| Formula | Symmetry | Case | Functional | Remark | Result |
|---|---|---|---|---|---|
| Au10CdSn | C2 | ε_biax = -1.5% in the (001) plane | PBEsol | - | density of states N(E) averaged over approximately EF ± 0.4 eV 0.319 states/eV per atom; energy difference ΔE with respect to the unstrained lattice 3.315 meV/atom; mean in-plane stress (negative in compression) -1.702 GPa |
| Mo3VS7Se | Cm | - | GFN1-xTB (tight binding) | - | density of states N(E) averaged over approximately EF ± 0.4 eV 0.409 states/eV per atom |
| Ge5SnSiC5 | Pm | under uniaxial strain of -0.5% in the [010] direction | PBEsol | - | density of states N(E) averaged over approximately EF ± 0.4 eV 0.140 states/eV per atom; energy difference ΔE with respect to the unstrained lattice 0.326 meV/atom; stress along the uniaxial loading direction (positive for tension) -1.337 GPa |
| TiTaNbN3 | Pmm2 | +2% uniaxial strain along [001], other dimensions held | LDA | - | density of states N(E) averaged over approximately EF ± 0.4 eV 0.436 states/eV per atom |
| IrPtNi6Si8 | Pm | - | PBE | - | density of states N(E) averaged over approximately EF ± 0.4 eV 0.279 states/eV per atom |
| ReMo3Se8 | Imm2 | - | r²SCAN+rVV10 | - | density of states N(E) averaged over approximately EF ± 0.4 eV 0.233 states/eV per atom |
| Nb2MoN3 | P-6m2 | under uniaxial strain of +3% in the [1-100] direction | LDA | - | density of states N(E) averaged over approximately EF ± 0.4 eV 0.386 states/eV per atom |
| La4Pd3O10 | I4/mmm | - | PBE | doubtful | density of states N(E) averaged over approximately EF ± 0.4 eV 0.155 states/eV per atom |
| Fe2PtPd | P4/mmm | spin-restricted | PW91 | - | density of states N(E) averaged over approximately EF ± 0.4 eV 2.068 states/eV per atom |
| WMo2N3 | Cmc21 | at 7.5 GPa | PBEsol | - | density of states N(E) averaged over approximately EF ± 0.4 eV 0.442 states/eV per atom |
| BiGaSe2Te | P3m1 | - | LDA | - | density of states N(E) averaged over approximately EF ± 0.4 eV 0.238 states/eV per atom |
| thorium dodecaboride (ThB12) | Fm-3m | - | vdW-DF-cx | - | density of states N(E) averaged over approximately EF ± 0.4 eV 0.130 states/eV per atom |
| TaVNbCN2 | Amm2 | -1.5% biaxial strain in the (010) plane | LDA | - | density of states N(E) averaged over approximately EF ± 0.4 eV 0.323 states/eV per atom |
| Lu4PdGe8 | Pmm2 | under 2.5 GPa pressure | r²SCAN | - | density of states N(E) averaged over approximately EF ± 0.4 eV 0.311 states/eV per atom |
| WMo2ReS8 | P3m1 | -2% biaxial strain in the (0001) plane | optB88-vdW | - | density of states N(E) averaged over approximately EF ± 0.4 eV 0.232 states/eV per atom; largest atomic spin magnetic moment 0.000 μB |
| NbMoS4 | P-3m1 | - | LDA | doubtful: the average over energy may be far from the value at the Fermi level itself, and can even change the other way | density of states N(E) averaged over approximately EF ± 0.4 eV 0.354 states/eV per atom |
| NbW3Si8 | C2/m | - | PBE | - | density of states N(E) averaged over approximately EF ± 0.4 eV 0.218 states/eV per atom |
| TaSTe | F-43m | - | PW91 | doubtful | density of states N(E) averaged over approximately EF ± 0.4 eV 0.656 states/eV per atom |
| MnPtAgPb | P-43m | - | PBEsol | - | density of states N(E) averaged over approximately EF ± 0.4 eV 0.443 states/eV per atom; spin polarization near EF -21.25 %; largest atomic spin magnetic moment 3.944 μB; energy relative to the ordered F-43m structure 13.75 meV/atom |
| SnCdO2 | Pm | at the lattice parameters of SnZnO2 | PBE | - | density of states N(E) averaged over approximately EF ± 0.4 eV 0.086 states/eV per atom |
| spinel trinickel tetrasulfide | - | ε_biax = -2.4% in the (001) plane | RPBE | - | density of states N(E) averaged over approximately EF ± 0.4 eV 0.554 states/eV per atom |
| Ti3NbNi2Al6 | P2/m | - | SCAN | - | density of states N(E) averaged over approximately EF ± 0.4 eV 0.536 states/eV per atom |
| Ti2MoCN2 | P-3m1 | under uniaxial strain of +1.6% in the [1-100] direction | WC | - | density of states N(E) averaged over approximately EF ± 0.4 eV 0.411 states/eV per atom |
| In4Ga2As3Sb3 | Amm2 | +6.75% shear strain between [100] and [010] | PBE | - | density of states N(E) averaged over approximately EF ± 0.4 eV 0.329 states/eV per atom; energy difference ΔE with respect to the unstrained lattice 10.74 meV/atom; shear stress 1.869 GPa |